Computed values

Ba2 O2 Ru1 Se2 in C2/m, #12
functional: r2SCAN meta-GGA
unit cell dimension a: 12.36 angstrom
lattice parameter b: 4.033 angstrom
cell length c: 7.230 angstrom
theoretical density: 6.038 g cm⁻³
mean NN distance: 2.309 angstrom
conventional-cell β: 120.3 degrees